First-principles data

| crystal | symmetry | method | result |
|---|---|---|---|
| rhombohedral ErY3S6 | No. 148 | r2SCAN+rVV10 | hole effective mass in the ab plane 1.0 mₑ; mh* along c 1.7 mₑ |
| monoclinic Li2ScInO4 | No. 10 | r2SCAN | hole effective mass along [10−1] 1.7 mₑ; hole effective mass along [101] 2.4 mₑ; b-axis hole effective mass 2.7 mₑ |